LDA predicts that cubic hafnium selenide HfSe2 (space group Fm-3m) (remark: doubtful) has an average DOS within approximately ±0.2 eV of the Fermi level of 0.301 states/eV per atom and an average Fermi velocity of 5.731 10⁵ m/s.

revPBE+D3(BJ) predicts that orthorhombic Ag-Cu-Ga-Sn compound Ag5CuGaSn (space group Pmm2) (+0.75% [100] uniaxial strain) has an average DOS within approximately ±0.2 eV of the Fermi level of 0.268 states/eV per atom, an elastic strain energy of 1.059 meV per atom and a σ_uniaxial (tensile > 0) of 0.989 GPa.

LDA gives trigonal InBPAs (space group P3m1) ((10-10)-plane biaxial strain: +0.8%) an average DOS within approximately ±0.2 eV of the Fermi level of 0.094 states/eV per atom, an elastic strain energy of 1.336 meV per atom and a ⟨σ∥⟩ (tension positive) of 1.611 GPa.

r2SCAN predicts that trigonal Ge2Ga2Te5 (space group P-3m1) (cell parameters taken from Ge2Sb2Te5) (remark: doubtful) has an average DOS within approximately ±0.2 eV of the Fermi level of 0.352 states/eV per atom.